DFT results

crystal & space group & functional & mean distance from the Re site to its 6 nearest neighbours [Å] \\
\hline
Re4S3Se3Te2 & Pm & PBE+D3(BJ) & 2.538 \\
TaRePb2Si2 & C2/m & DFT-PBEsol & 2.898 \\